Simulation summary

gallium zinc oxide (amorphous, 5 Ga per 1 Zn), H atom (of a hydroxyl; nearest O at 0.977 and 2.08 Å; its O has Ga at 1.95 Å (which has 4 O), Ga at 1.99 Å (5 O)) at interstitial H (charge +1; as a hydroxyl; nearest metals Ga at 2.5 Å, Ga at 2.5 Å, Zn at 2.6 Å, Zn at 2.9 Å and Ga at 3.1 Å) / DFT-r2SCAN (remark: such values missed their lab check, which had only other elements; a learned potential made the glass) / ²H quadrupole coupling C_Q (eQV_zz/h): 0.261 MHz / quadrupolar asymmetry parameter η_Q: 0.04
decomposition of surface-bound CH2C(O)CHC(CH2)O to surface-bound CH2CCHC(CH2)O and oxygen adatom on Mo(111) / harmonic transition-state theory on rev-vdW-DF2 (remark: this method missed its lab check on barriers) / log10(k_1/s⁻¹), forward step, T = 200 °C: 5.5 / log10(k_1/s⁻¹), forward step, T = 300 °C: 6.8 / log10(k_1/s⁻¹), forward step, T = 400 °C: 7.8 / log10(k_rev/s⁻¹) at 300 °C, per site at unit coverages: -1.3
NO adsorbed on Al/Rh-terminated RhAl(110), surface cell area 1.01 nm² / RPBE//rev-vdW-DF2 (remark: not checked against measurements) / mean adsorption energy (per adsorbate, negative for favorable adsorption) at a surface density of 1.0 nm⁻²: -1.00 eV / mean adsorption energy (per adsorbate, negative for favorable adsorption) at a surface density of 4.0 nm⁻²: -0.91 eV / mean adsorption energy (per adsorbate, negative for favorable adsorption) at a surface density of 5.9 nm⁻²: -0.97 eV / mean adsorption energy (per adsorbate, negative for favorable adsorption) at a surface density of 7.9 nm⁻²: -0.87 eV / mean adsorption energy (per adsorbate, negative for favorable adsorption) at a surface density of 11.9 nm⁻²: -0.76 eV / mean adsorption energy (per adsorbate, negative for favorable adsorption) at a surface density of 13.8 nm⁻²: -0.52 eV
clean Si(001)-2×1, band of the symmetric Si-H stretch of SiH3 bonded to Ge (one mode per cell) at the reacting site after the step SiH4(g) → SiH3* + H* (at neighbouring atoms of two dimers in one row (bare Si and bare Ge)), 2.4 nm² cell / rev-vdW-DF2 (remark: not checked against measurements; the product may have lower forms) / IR intensity per cell from the dynamic dipole normal to the surface: 17 km/mol
Sr3Ti2O7 (Ruddlesden-Popper), (001) film at +2% biaxial strain, space group Cmc21, the ideal Ruddlesden-Popper cell's axes a ≤ b / DFT-PBEsol (remark: the same calculation in PBEsol on the r2SCAN+rVV10 structure missed its lab check; functionals give different space groups) / ε_∞ along a: 5.27 / b-axis optical permittivity: 5.27 / clamped-ion dielectric constant in the c direction: 5.21
near-interface oxygen vacancy in a-Al2O3/a-InGaZn4O7, site in the amorphous Al2O3 film, 5.1 Å off interface 2, CN = 3 (Al) / DFT-HSE06 (remark: one site in one model; a lower structure may be missing; this method missed its lab check) / U_eff (q = +1): -1.06 eV
the reaction Cu(hfac)2* → Cu(CF3C(O)CC(CF3)O)(hfac)* + H* on Al-terminated θ-CuAl2(001) precovered with 15.9 Al per nm², 1.83 nm² cell, hfac: hexafluoroacetylacetonate / harmonic transition-state theory on RPBE//rev-vdW-DF2 (remark: only an estimate, as no saddle converged; may be too fast, as any rise to the separated fragments isn't counted) / log10 of the reaction probability per gas-surface collision at 300 °C: -4.3
near-interface oxygen vacancy in a-Al2O3/a-InGaZnO4, 2.4 Å into the amorphous InGaZnO4 from interface 1, total charge +2, reaction: H in the O vacancy + H on a nearby anion → the vacancy + H2 / HISS (remark: one path at one site in one model; not checked against measurements) / backward barrier: 0.34 eV